Calculated properties

Calculations on the (11-20) surface of AgGaO2 (P3m1) (6.3 Å film) with PBEsol yield a mean nearest-neighbor separation of 1.932 Å, a slab thickness between the outermost nuclei of 5.136 Å and a shortest nearest-neighbor distance of 1.776 Å. With PBEsol, we obtain for the B1 ScN (001) surface (11.2 Å film) a mean nearest-neighbor separation of 2.188 Å, a slab thickness between the outermost nuclei of 8.846 Å and a shortest nearest-neighbor distance of 2.166 Å. With PBEsol, we obtain for the InGaPAs (11-20) surface (No. 156) (8.1 Å film) a mean nearest-neighbor separation of 2.421 Å, a slab thickness between the outermost nuclei of 7.007 Å and a shortest nearest-neighbor distance of 2.326 Å. Calculations on the La3ScIn2 (10-10) surface (No. 164) (19.2 Å film) with PBE yield a mean nearest-neighbor separation of 3.257 Å, a slab thickness between the outermost nuclei of 17.65 Å and a shortest nearest-neighbor distance of 3.147 Å. With PBEsol, we obtain for the (010) surface of Fe3CoPdNi (Cm) (3.6 Å film) a mean nearest-neighbor separation of 2.384 Å, a slab thickness between the outermost nuclei of 2.221 Å and a shortest nearest-neighbor distance of 2.321 Å. With PBE, we obtain for the (100) surface of LiCuIn4 (I422) (13.5 Å film) a mean nearest-neighbor separation of 2.776 Å, a slab thickness between the outermost nuclei of 12.14 Å and a shortest nearest-neighbor distance of 2.674 Å. With PBEsol, we obtain for the ε-FeSi (001) surface (No. 198) (4.4 Å film) (remark: doubtful) a mean nearest-neighbor separation of 2.295 Å, a slab thickness between the outermost nuclei of 2.921 Å and a shortest nearest-neighbor distance of 2.279 Å. With r²SCAN, we obtain for the FeSi-type AuBe (001) surface (9.3 Å film) a mean nearest-neighbor separation of 2.382 Å, a slab thickness between the outermost nuclei of 7.683 Å and a shortest nearest-neighbor distance of 2.315 Å. With PBEsol, we obtain for the CuAl5 (100) surface (No. 65) (5.9 Å film) a mean nearest-neighbor separation of 2.703 Å, a slab thickness between the outermost nuclei of 4.196 Å and a shortest nearest-neighbor distance of 2.556 Å. Calculations on the (100) surface of Ni2Al5 (C2/m) (13.3 Å film) with PBEsol yield a mean nearest-neighbor separation of 2.436 Å, a slab thickness between the outermost nuclei of 12.23 Å and a shortest nearest-neighbor distance of 2.385 Å. With PBE, we obtain for the WMo2 (11-20) surface (No. 164) (6.7 Å film) a mean nearest-neighbor separation of 2.676 Å, a slab thickness between the outermost nuclei of 4.330 Å and a shortest nearest-neighbor distance of 2.671 Å. With PBEsol, we obtain for the TaNbCN (11-20) surface (No. 160) (7.8 Å film) a mean nearest-neighbor separation of 2.093 Å, a slab thickness between the outermost nuclei of 6.332 Å and a shortest nearest-neighbor distance of 2.056 Å. Calculations on a sheet of Sn3H (with Cl for the outermost H) with PBE yield a mean nearest-neighbor separation of 2.615 Å, a vertical distance between the top and bottom atoms of 15.75 Å and a nearest-neighbor distance between a substituted site and the rest of the film of 2.357 Å. With PBE+D3(BJ), we obtain for an atomically thin sheet of SnPtS2Se2 (No. 10) (2 layers) a mean nearest-neighbor separation of 2.473 Å, a vertical distance between the top and bottom atoms of 8.323 Å and an average layer-to-layer distance of 5.444 Å. Calculations on a thin (11-20)-oriented layer of TiN (about 7 Å thick, with Cr for the outermost Ti) with PBEsol yield a mean nearest-neighbor separation of 1.983 Å, a vertical distance between the top and bottom atoms of 5.329 Å and a nearest-neighbor distance between a substituted site and the rest of the film of 1.853 Å. With PBEsol, we obtain for the (110) surface of B2 IrAl (Pm-3m) (8.5 Å film) a mean nearest-neighbor separation of 2.544 Å, a slab thickness between the outermost nuclei of 6.568 Å and a shortest nearest-neighbor distance of 2.501 Å. With PBEsol, we obtain for the ordered In0.5Sc0.5N (010) surface (No. 8) (3.5 Å film) a mean nearest-neighbor separation of 2.079 Å, a slab thickness between the outermost nuclei of 1.690 Å and a shortest nearest-neighbor distance of 2.043 Å. Calculations on a (10-10) film of CaMg2 (about 11 Å thick, with Y for the outermost Ca) with PBEsol yield a mean nearest-neighbor separation of 3.168 Å, a vertical distance between the top and bottom atoms of 9.111 Å and a nearest-neighbor distance between a substituted site and the rest of the film of 3.304 Å. Calculations on the CoPtNi (001) surface (No. 10) (12.8 Å film) with PBE yield a mean nearest-neighbor separation of 2.534 Å, a slab thickness between the outermost nuclei of 10.58 Å and a shortest nearest-neighbor distance of 2.510 Å. Calculations on the WC-type MoP (11-20) surface (8.1 Å film) with PBE yield a mean nearest-neighbor separation of 2.419 Å, a slab thickness between the outermost nuclei of 6.750 Å and a shortest nearest-neighbor distance of 2.387 Å. Calculations on an atomically thin sheet of BiSbSe3 (No. 160) (3 layers) with PBE+D3(BJ) yield a mean nearest-neighbor separation of 2.860 Å, a vertical distance between the top and bottom atoms of 25.87 Å and an average layer-to-layer distance of 9.463 Å. With PBE, we obtain for the cubic AlAs (110) surface (14.2 Å film) a mean nearest-neighbor separation of 2.466 Å, a slab thickness between the outermost nuclei of 12.61 Å and a shortest nearest-neighbor distance of 2.444 Å. Calculations on a thin (100)-oriented layer of MnCoF4 (about 10 Å thick ({110} on the underlying tetragonal axes), with Br for the outermost F) with PBEsol yield a mean nearest-neighbor separation of 2.093 Å, a vertical distance between the top and bottom atoms of 10.67 Å and a nearest-neighbor distance between a substituted site and the rest of the film of 2.505 Å. Calculations on a sheet of GeSb2STe3 (R3m) (2 layers) with rev-vdW-DF2 yield a mean nearest-neighbor separation of 2.892 Å, a vertical distance between the top and bottom atoms of 23.98 Å and an average layer-to-layer distance of 13.42 Å.